Computed values

Y2O3 (R-3c), (0001) surface, 10.1 Å film by LDA (VWN) (remark: doubtful: it includes the strain energy of another functional's geometry) => surface energy 1.64 J/m2 [measured: Y2O3 (cubic, Ia-3): mean surface energy = 1.66 J/m² (surface enthalpy)]
Li4Sc2BiSbS8 (P-1) by MACE-MPA-0 (machine-learned potential) => bulk modulus 48 GPa
GeSSe (P2/m), free-standing 2D crystal, 2 layers by PBE+D3 (remark: doubtful) => density of states within about 0.2 eV of the Fermi level 0.107 states/eV per atom
W3MoSe6Te2 (P-6m2), W_{Se}^{0} (site 1 of 3), 36-atom cell, from the pure elements by DFT (PBE) (remark: doubtful: it includes the strain energy of another functional's geometry) => formation energy 5.57 eV
(0 0 1)-oriented γ-TiCu surface (P4/nmm), 5.8 Å film by DFT-LDA => density of states within about 0.2 eV of the Fermi level 2.193 states/eV per atom
Ti3Se2O4 (C2), O_{i}^{0}, 27-atom cell, from the pure elements by DFT (PBEsol) (remark: doubtful: it includes the strain energy of another functional's geometry) => formation energy -2.86 eV
WMoS3Se (Pm), sheet, 3 layers by optB86b-vdW (remark: doubtful) => ionization potential 5.77 eV
(1 0 0)-oriented tetragonal Fe2As surface (P4/nmm), 5.5 Å film by DFT-LDA (remark: doubtful: it includes the strain energy of another functional's geometry) => surface energy 2.12 J/m2
(0 0 1)-oriented In2B surface (Pnnm), 9.5 Å film by PBE+D4 => density of states within about 0.2 eV of the Fermi level 0.425 states/eV per atom
Mn2CoNi (P4/mmm) by PW91 => magnetic moment 2.18 μB/atom
GaAl2AsSb2 (Imm2) by DFT (r2SCAN) => hole mass (harmonic mean over directions) 0.163 m_e
Mg2CdZnO4 (R-3m) by DFT (PBEsol) => lattice constant a 3.072 Å, lattice constant c 30.38 Å